Calculated properties

Formula & Space group & Theory & Remark & Energy of mixing from Ta2PdSb3 and Hf2PdSb3 in the P-4m2 structure [meV/atom] \\
\hline
HfTaPdSb3 & I212121 & vdW-DF2 & doubtful & 1.430 \\